Computed values

Formula  System  Functional  Remark  Molecular E_ads, negative for exothermic adsorption [eV]
amorphous HfO2 with 6.7×10¹⁴ OH/cm²  tetrakis(dimethylamido)hafnium adsorbed on a full inhibitor layer of butanoic acid (bound by nPrCOOH + OH* → C4H7O2* + H2O; 5.0 per nm²), simulation cell cross-section 1.19 nm²  optB88-vdW//r2SCAN+rVV10  not checked against measurements; one patch of a glass that a learned potential made  -0.97
model ruthenium native oxide, disordered RuO2 on Ru(0001), OH density 3.8 per nm²  bis(ethylcyclopentadienyl)ruthenium adsorbed on a full inhibitor layer of acetylacetone (enol) (bound by Hacac + OH* → C5H7O2* + H2O; 2.5 per nm²), simulation cell cross-section 1.57 nm²  r2SCAN+rVV10  not checked against measurements; one patch of a glass that a learned potential made  -1.37
clean TiN (100) facet  MoO2Cl2 adsorbed on a full inhibitor layer of hexafluoroacetylacetone (enol) (bound by Hhfac → C5HO2F6* + ½ H2; 2.8 per nm²), less one molecule per cell,, simulation cell cross-section 1.78 nm²  r2SCAN+rVV10  not checked against measurements; its electronic state is in doubt  -2.97
Ru(0001), with a quarter layer of O in hcp hollows (2×2)  HfCl4 adsorbed on a full inhibitor layer of (dimethylamino)trimethylsilane (bound by SiMe3(NMe2) → SiC3H9* + C2H6N*; 1.1 per nm²), 1.76 nm² cell  optB88-vdW//r2SCAN+rVV10  not checked against measurements; the inhibitors move aside, over an unknown barrier  -1.92